Calculated properties

GeNTi2 (space group P6_3/mmc), neutral vacancy on the Ge sublattice by r²SCAN with the RPA's correction → Ge vacancy formation energy with RPA correction 1.64 eV